Calculated properties

gaseous Ru(CO)2(N2), name: dicarbonyl(dinitrogen)ruthenium | B2GP-PLYP-D3(BJ)//ωB97X-D3(BJ) | ΔE(singlet → triplet) excluding zero-point energy 0.66 eV
an O vacancy near the interface of amorphous Al2O3 on amorphous InGaZn4O7, 2.6 Å into the amorphous InGaZn4O7 from interface 2, total charge +2, reaction: H in the O vacancy + H on a nearby anion → the vacancy + H2 | DFT (r2SCAN) (remark: one path at one site in one model; the reactants have a lower arrangement; not checked against measurements) | E_a (forward) 0.38 eV | total-energy change from initial to final state -0.05 eV
a-HfO2 with a surface OH coverage of 6.7 per nm², inhibitor layer of isopropanol (bound by iPrOH + OH* → C3H7O* + H2O), surface cell area 1.19 nm², 0.8 molecules nm⁻² | r2SCAN+rVV10 (remark: one patch of a glass that a learned potential made) | van der Waals surface coverage 0.19 | diameter of the widest gap between adsorbed molecules 9.5 Å | mean z_top of the molecules above the surface 2.8 Å
gaseous tris(ethylcyclopentadienyl)yttrium (Y(EtCp)3), C atom (bonded to 3 C and Y; one of 3 alike), gas phase, single molecule | RPBE ΔSCF on r2SCAN+rVV10 geometries (remark: its lab check passed, but lacked some of these elements) | C 1s BE (vs. E_vac, one-point calibration to experiment) 289.43 eV | shift in C 1s core ionisation energy relative to carbon attached to 4 H in CH4 gas -1.41 eV
Al3Nb (niobium trialuminide) (#139), TiAl3-type (D0_22), 0.2 at.% Al-rich | PBEsol + dilute-defect thermodynamics (remark: the same calculation in r2SCAN missed its lab check on diffusion in compounds; a lower path may exist) | effective activation energy for Nb-vacancy-mediated diffusion in the basal plane at 300 °C (formation + migration) 4.36 eV | Q_eff for basal-plane diffusion via divacancies at 300 °C, E_f + E_m 4.89 eV
reaction EtCpH* → (EtCp)* + H* on Al/Ir-terminated IrAl(110), EtCpH: 1-ethylcyclopentadiene | harmonic transition-state theory on RPBE//rev-vdW-DF2 | log10 of the forward rate constant in s⁻¹ at 200 °C 2.9 | log10 of the forward rate constant in s⁻¹ at 300 °C 4.7 | log10 of the forward rate constant in s⁻¹ at 400 °C 6.0 | log10 of the reverse rate constant in s⁻¹ at 300 °C, per site at unit coverages 2.8 | log10 of the reactive uptake coefficient per gas-surface collision at T = 300 °C -9.7
surface-fluorinated β-Ga2O3(010), 11.6 F nm⁻², ligand transfer F* + CCl4 → Cl* + CFCl3, which hands Cl to a top Ga atom (originally bonded to 3 F and 2 O), lateral cell area of 1.37 nm² | transition-state theory on RPBE//r2SCAN+rVV10 (remark: r2SCAN+rVV10 missed its lab check on barriers; the saddle may be that of another motion; the surface is metastable, as it has a lower form) | log10 of the rate per empty site in s⁻¹ for gas-phase reactant at 1 Torr crossing the barrier at 150 °C -9.2 | log10 of the rate per empty site in s⁻¹ for gas-phase reactant at 1 Torr crossing the barrier at 250 °C -7.1 | log10 of the rate per empty site in s⁻¹ for gas-phase reactant at 1 Torr crossing the barrier at 350 °C -5.6
pristine Ru(0001), ordered monolayer of the sulfonic acid C4H10O3S (R-SO3H → RSO3* + ½ H2, R = butyl), 3.97 molecules/nm², 1 per cell | optB88-vdW on rev-vdW-DF2 geometries (remark: not checked against measurements) | monolayer formation energy per molecule from the uncoated substrate and the vapor (negative values favorable) -2.23 eV